cubic Cd2Ta2O7 in Fd-3m, #227 / GLLB-SC / calculated band-gap energy 4.15 eV [expt.: band gap 3.35 eV]
CdGeH3F3 in Pmmm, on the lattice of CdSnH3F3 / PBEsol / density of electronic states g(E) within roughly 0.2 eV on either side of the Fermi level 0.120 states/eV per atom
orthorhombic CsAuLiCl3 in Ama2, #40 / PET-MAD-S 1.6 (machine-learned potential) / ΔE_f -1.51 eV/atom
LaCoAs3 in C2/m / PBEsol / average distance from the As site to its first coordination shell 2.417 Å